r²SCAN+rVV10 gives Zn(0001)/anatase-structured TiO<sub>2</sub>(101) (remark: this method failed a lab check: a work of adhesion's change between two substrates) a work of separation of 0.590 J/m², a work of adhesion (capped at twice the metal surface energy) of 0.588 J/m² and a contact angle (CA) of 88.9 deg.

r²SCAN+rVV10 with HSE06 band edges predicts that NiB(110)/Zr<sub>3</sub>GeO<sub>8</sub>(103) (remark: this method failed a lab check: a barrier's change between two metals on one substrate) has an electron injection barrier of 1.89 eV and a hole injection barrier of 3.83 eV.

r²SCAN+rVV10 gives I4/mmm TiAl3(001) on Cmcm La3TaO7(100) (remark: this method failed a lab check: work of separation) a work of separation of 1.43 J/m².

r²SCAN+rVV10 predicts that NbAs(101) covered by PrMg<sub>2</sub>(110) has a work of separation of 2.70 J/m², a shortest nearest-neighbor distance across the interface of 2.54 Å and a ΔΦ (PrMg<sub>2</sub> relative to NbAs) of -2.14 eV.

r²SCAN+rVV10 gives the Fe(110)/SnS<sub>2</sub> monolayer contact (remark: the sheet didn't stay whole) an unrelaxed work of separation W<sub>sep</sub> of 4.28 J/m², an interlayer spacing at the contact of 1.78 Å, a WF of the contact of 4.99 eV and a vacuum level shift on adding the 2D layer of 0.371 eV.

r²SCAN+rVV10 gives ferroelectric orthorhombic HfO<sub>2</sub>(210) covered by Ta<sub>2</sub>O<sub>5</sub>(100) a work of separation of 2.05 J/m², a shortest nearest-neighbor distance across the interface of 2.01 Å and an interface dipole potential step ΔV of 0.643 eV.

r²SCAN+rVV10 gives PaN(100) covered by HoMg(100) a work of separation of 2.18 J/m², a shortest nearest-neighbor distance across the interface of 2.33 Å and a ΔΦ (HoMg relative to PaN) of 0.350 eV.

r²SCAN+rVV10 with HSE06 band edges gives P4/nmm CaHCl(001) on P63/mmc GaSe(0001) a valence band offset (CaHCl relative to GaSe) of -1.85 eV and a conduction band offset (CaHCl relative to GaSe) of 1.28 eV.

r²SCAN+rVV10 with HSE06 band edges gives the 2D heterostructure Mo<sub>x</sub>W<sub>1−x</sub>Se<sub>2</sub> (x = 0.5)/ZrNCl (remark: this method failed a lab check: barrier for holes) a valence band offset (ZrNCl relative to Mo<sub>0.5</sub>W<sub>0.5</sub>Se<sub>2</sub>) of -2.04 eV.

HSE06 + spin-orbit coupling gives the GaAs<sub>1−x</sub>P<sub>x</sub> (x = 0.5)/In<sub>0.1875</sub>Ga<sub>0.8125</sub>As<sub>0.8125</sub>P<sub>0.1875</sub> heterojunction, (001) orientation, at the in-plane lattice constant of GaAs<sub>0.5</sub>P<sub>0.5</sub> a conduction band offset (In<sub>0.1875</sub>Ga<sub>0.8125</sub>As<sub>0.8125</sub>P<sub>0.1875</sub> relative to GaAs<sub>0.5</sub>P<sub>0.5</sub>) of -0.389 eV, a valence band offset (GaAs<sub>0.5</sub>P<sub>0.5</sub> relative to In<sub>0.1875</sub>Ga<sub>0.8125</sub>As<sub>0.8125</sub>P<sub>0.1875</sub>) of -0.299 eV, a theoretical energy gap of GaAs<sub>0.5</sub>P<sub>0.5</sub> of 2.00 eV and a theoretical energy gap of In<sub>0.1875</sub>Ga<sub>0.8125</sub>As<sub>0.8125</sub>P<sub>0.1875</sub> of 1.32 eV.

r²SCAN+rVV10 with HSE06 band edges predicts that a BaZrN<sub>2</sub>(001)/NiF<sub>2</sub>(100) heterostructure has a valence band offset (BaZrN<sub>2</sub> relative to NiF<sub>2</sub>) of 3.79 eV and a conduction band offset (BaZrN<sub>2</sub> relative to NiF<sub>2</sub>) of -0.212 eV.

r²SCAN+rVV10 with HSE06 band edges predicts that monolayer SnO on Zn(0001) (remark: this method failed a lab check: a barrier's change between two contacts, against spectra) has an electron injection barrier of 1.57 eV and a hole injection barrier of 2.41 eV.

r²SCAN+rVV10 with HSE06 band edges predicts that P6222 NbGe2(10-10) on P4/nmm AgLaOS(001), fit 2 (remark: this method failed a lab check: a barrier's change between two metals on one substrate) has an electron injection barrier of 0.872 eV and a hole injection barrier of 1.52 eV.

r²SCAN+rVV10 gives TaNi<sub>3</sub>(010) covered by CoSi(100) a work of separation of 4.90 J/m², a shortest nearest-neighbor distance across the interface of 2.12 Å and a ΔΦ (CoSi relative to TaNi<sub>3</sub>) of -0.242 eV.

r²SCAN+rVV10 predicts that F-43m BeS(110) on Fm-3m BaTe(100) has a work of separation of 0.544 J/m², a shortest nearest-neighbor distance across the interface of 2.61 Å and an interface dipole potential step ΔV of 1.07 eV.

r²SCAN+rVV10 predicts that CaPdF<sub>6</sub>(01-12) covered by Nb(110) has a shortest nearest-neighbor distance across the interface of 2.01 Å and an interface dipole potential step ΔV of -2.69 eV.

r²SCAN+rVV10 predicts that HfS<sub>3</sub>(001) covered by MgCl<sub>2</sub>(0001) has a work of separation of 0.213 J/m², a shortest nearest-neighbor distance across the interface of 3.48 Å and an interface dipole potential step ΔV of 0.00894 eV.

r²SCAN+rVV10 with HSE06 band edges predicts that a ZrSe<sub>2</sub>(0001)/TiO<sub>2</sub>(110) (P4<sub>2</sub>/mnm) heterostructure has a valence band offset (ZrSe<sub>2</sub> relative to TiO<sub>2</sub>) of 2.19 eV and a conduction band offset (ZrSe<sub>2</sub> relative to TiO<sub>2</sub>) of -0.341 eV.

r²SCAN+rVV10 with HSE06 band edges gives a ZnTe(100)/GaTe(20-1) heterostructure a valence band offset (ZnTe relative to GaTe) of 0.405 eV and a conduction band offset (ZnTe relative to GaTe) of 0.789 eV.

r²SCAN+rVV10 predicts that Cu(110) covered by YGe(010), coincidence cell 3 has a work of separation of 2.58 J/m², a shortest nearest-neighbor distance across the interface of 2.27 Å and a ΔΦ (YGe relative to Cu) of -0.0699 eV.

r²SCAN+rVV10 with HSE06 band edges predicts that Pt(111)/SnO<sub>2</sub>(101) has an electron injection barrier of 0.491 eV.

r²SCAN+rVV10 predicts that the TiC(100)/MoTe<sub>2</sub> monolayer contact has an unrelaxed work of separation W<sub>sep</sub> of 0.595 J/m², an interlayer spacing at the contact of 3.05 Å, a WF of the contact of 4.64 eV and a vacuum level shift on adding the 2D layer of -0.369 eV.

HSE06 + spin-orbit coupling predicts that the In<sub>x</sub>Ga<sub>1−x</sub>P (x = 0.5)/In<sub>0.1875</sub>Al<sub>0.25</sub>Ga<sub>0.5625</sub>As<sub>0.125</sub>P<sub>0.875</sub> heterojunction, (001) orientation, at the in-plane lattice constant of GaAs has a conduction band offset (In<sub>0.1875</sub>Al<sub>0.25</sub>Ga<sub>0.5625</sub>As<sub>0.125</sub>P<sub>0.875</sub> relative to In<sub>0.5</sub>Ga<sub>0.5</sub>P) of 0.00582 eV, a valence band offset (In<sub>0.5</sub>Ga<sub>0.5</sub>P relative to In<sub>0.1875</sub>Al<sub>0.25</sub>Ga<sub>0.5625</sub>As<sub>0.125</sub>P<sub>0.875</sub>) of -0.0177 eV, a theoretical energy gap of In<sub>0.5</sub>Ga<sub>0.5</sub>P of 1.94 eV and a theoretical energy gap of In<sub>0.1875</sub>Al<sub>0.25</sub>Ga<sub>0.5625</sub>As<sub>0.125</sub>P<sub>0.875</sub> of 1.93 eV.

r²SCAN+rVV10 gives MgO(100) covered by AgAlO<sub>2</sub>(10-10) a work of separation of 0.706 J/m², a shortest nearest-neighbor distance across the interface of 2.22 Å and an interface dipole potential step ΔV of 0.00925 eV.

r²SCAN+rVV10 predicts that TiS<sub>2</sub>(0001) covered by Ti<sub>9</sub>Se<sub>2</sub>(010) has a shortest nearest-neighbor distance across the interface of 2.42 Å and an interface dipole potential step ΔV of -1.87 eV.

r²SCAN+rVV10 with HSE06 band edges gives CuSe<sub>2</sub>(101)/Mg<sub>3</sub>Sb<sub>2</sub>(10-11) (remark: this method failed a lab check: a barrier's change between two metals on one substrate) an electron injection barrier of 0.871 eV and a hole injection barrier of -0.353 eV.

r²SCAN+rVV10 predicts that the 2D heterostructure WSi<sub>2</sub>N<sub>4</sub>/WSeTe has a binding energy E<sub>b</sub> of 19.4 meV/Å^2, a d<sub>int</sub> of 3.54 Å and a potential step due to the interface dipole of -0.146 eV.

r²SCAN with HSE06 band edges gives MoTa on amorphous SiO2 (remark: a learned potential made the glass; doubtful) a hole injection barrier of 5.31 eV.

r²SCAN+rVV10 with HSE06 band edges gives a MoSe<sub>2</sub>(0001)/ZnTe(110) heterostructure a valence band offset (MoSe<sub>2</sub> relative to ZnTe) of 0.0553 eV and a conduction band offset (MoSe<sub>2</sub> relative to ZnTe) of -0.577 eV.

r²SCAN+rVV10 with HSE06 band edges gives Ag(100)/SnSe(010) (Cmcm) (remark: this method failed a lab check: a barrier's change between two metals on one substrate) an electron injection barrier of 0.0979 eV and a hole injection barrier of 0.392 eV.

r²SCAN gives the (100) surface of Cd2Sn2Sb3N (C2) a surface formation energy of 0.41 J/m².

r²SCAN+rVV10 with HSE06 band edges predicts that a ScPtSb(110)/KF(100) heterostructure has a valence band offset (ScPtSb relative to KF) of 7.39 eV and a conduction band offset (ScPtSb relative to KF) of -0.232 eV.